DFT results

| compound | symmetry | method | result | experiment |
|---|---|---|---|---|
| tetragonal tantalum pentoxide | No. 141 | r²SCAN | crystallographic density Dx 7.60 g/cc; signed distance to the hull of all other phases (positive above) -109 meV/atom; cohesive energy 7.39 eV per atom | Ta2O5 (phase not stated): cohesive energy = 7.16 eV per atom (atomization enthalpy at 298 K, from measured heats, thermochemical cycle); Ta2O5 (tetragonal (high)): density = 8.5 g/cm³ |
| rhombohedral Ca2PCl | No. 166 | r²SCAN+rVV10 | crystallographic density Dx 2.43 g/cc; cohesive energy 4.28 eV per atom | - |
| tetragonal CaMgGe2N4 | No. 82 | r²SCAN | crystallographic density Dx 4.43 g/cc; signed distance to the hull of all other phases (positive above) 66 meV/atom; cohesive energy 4.54 eV per atom | - |
| rhombohedral CaIn2P2 | No. 166 | r²SCAN | crystallographic density Dx 4.43 g/cc; signed distance to the hull of all other phases (positive above) -65 meV/atom; cohesive energy 3.51 eV per atom | - |
| cadmium telluride | - | r²SCAN+rVV10 | crystallographic density Dx 5.75 g/cc; signed distance to the hull of all other phases (positive above) -287 meV/atom; cohesive energy 2.43 eV per atom | density = 5.87 g/cm³ (zincblende), cohesive energy = 97 kcal/mol |
| orthorhombic CsAgICl | No. 36 | r²SCAN | crystallographic density Dx 4.64 g/cc; signed distance to the hull of all other phases (positive above) 36 meV/atom; cohesive energy 2.77 eV per atom | - |
| monoclinic strontium thiocyanate | No. 12 | r²SCAN | crystallographic density Dx 2.41 g/cc; signed distance to the hull of all other phases (positive above) 185 meV/atom; cohesive energy 5.17 eV per atom | - |
| Ruddlesden–Popper Sr3Ti2O7 | I4/mmm | r²SCAN+rVV10 | crystallographic density Dx 5.09 g/cc; signed distance to the hull of all other phases (positive above) -2 meV/atom; cohesive energy 6.43 eV per atom | - |
| cubic TlCu3TiSe4 | No. 215 | r²SCAN+rVV10 | crystallographic density Dx 5.77 g/cc; cohesive energy 3.89 eV per atom | - |
| orthorhombic potassium selenocyanate | No. 57 | r²SCAN+rVV10 | crystallographic density Dx 2.75 g/cc; signed distance to the hull of all other phases (positive above) 148 meV/atom; cohesive energy 4.45 eV per atom | KSeCN (P21/c): density = 2.347 g/cm³ |
| tetragonal KRu2B2 | No. 139 | r²SCAN | crystallographic density Dx 4.77 g/cc; cohesive energy 5.23 eV per atom; density of states at the Fermi level 0.396 per eV per atom | - |
| trigonal sodium hexachlorohafnate | No. 162 | r²SCAN+rVV10 | crystallographic density Dx 3.29 g/cc; signed distance to the hull of all other phases (positive above) 23 meV/atom; cohesive energy 4.04 eV per atom | - |
| trigonal YZnSbTe | No. 156 | r²SCAN+rVV10 | crystallographic density Dx 5.52 g/cc; cohesive energy 3.54 eV per atom | - |
| W2NiB2 | Immm | r²SCAN | crystallographic density Dx 14.56 g/cc; signed distance to the hull of all other phases (positive above) -35 meV/atom; cohesive energy 7.04 eV per atom; density of states at the Fermi level 0.29 per eV per atom | - |
| cubic Rh2HgSn | No. 225 | PBEsol | crystallographic density Dx 13.30 g/cc; density of states at the Fermi level 0.85 per eV per atom | - |
| rhombohedral As2TeI | No. 166 | rev-vdW-DF2 | crystallographic density Dx 5.80 g/cc; signed distance to the hull of all other phases (positive above) 35 meV/atom; density of states at the Fermi level 0.07 per eV per atom | - |